DFT results

| Formula | Space group | System | Method | γ$_{surf}$ [J/m²] |
|---|---|---|---|---|
| indium monotelluride (InTe) | C2/m | (010) surface, 4.4 Å thick film | SevenNet-0 (machine-learned potential) | -0.01 |